Q: What does PBE+D3(BJ) give for hexagonal Ga3NSe3 (space group P-62m)?
A: The directional harmonic mean hole mass ⟨1/mh*⟩⁻¹ is 1.843 m0.

Q: What does r2SCAN+rVV10 give for orthorhombic Pt2SnSi (space group Pmn21) (ε_biax = +2% in the (001) plane)?
A: The DOS near EF (about ±0.2 eV) is 0.283 states/eV per atom.

Q: What does PET-MAD-S 1.6 (machine-learned potential) give for tetragonal Cu3Se2 (space group P-421m) (ε_biax = +1% in the (001) plane)?
A: The E(ε) − E(0) is 0.896 meV atom⁻¹ and the average in-plane stress (tensile positive) is 0.831 GPa.

Task: estimate the DFT-LDA result for tetragonal Ru7Cu (space group P4/mmm).
Answer: theoretical density 12.09 g/cc, average nearest-neighbor distance 2.564 Å, a-axis length 4.370 Å, unit cell dimension c 5.545 Å and average distance from the Cu site to its 10 nearest neighbors 2.586 Å

Task: estimate the MACE-MPA-0 (machine-learned potential) result for orthorhombic GeSi2O6 (space group C222).
Answer: volume per atom 14.8 Å3/atom

Q: What does DFT-LDA give for hexagonal FeNbSe4 (space group P-6m2) (ε_biax = +1.2% in the (0001) plane)?
A: The DOS near EF (about ±0.2 eV) is 0.725 states/eV per atom, the spin polarization around the Fermi energy is -16.86 % and the maximum atom-resolved spin moment is 1.574 μB.

Q: What does PBE+U give for monoclinic Mn3Ta4O13 (space group Cm)?
A: The magnetic moment per atom is 0.25 μ_B/atom.

Task: estimate the PET-MAD-S 1.6 (machine-learned potential) result for rock salt ScN (space group Fm-3m) (ε_biax = +3% in the (111) plane).
Answer: E(ε) − E(0) 28.15 meV atom⁻¹ and average in-plane stress (tensile positive) 12.68 GPa

Q: What does DFT (PBE) give for Pb2ScTaS6 (space group C2/m) (remark: doubtful)?
A: The conduction-band effective mass is 0.45 m0.

Q: What does DFT (PBE) give for VTaO4 (space group I-4m2) (-2% biaxial strain in the (110) plane)?
A: The DOS near EF (about ±0.2 eV) is 0.433 states/eV per atom, the spin polarization around the Fermi energy is 90.79 % and the maximum atom-resolved spin moment is 2.017 μB.

Task: estimate the r2SCAN meta-GGA result for trigonal CdHgMn2S4 (space group P3m1) (at the lattice parameters of CdHgZn2S4).
Answer: magnetic moment per atom 1.25 μ_B/atom

Task: estimate the EAM (force field) result for Al.
Answer: bulk modulus B0 81 GPa
In the lab, it shows a bulk modulus of 72 GPa (approximate value).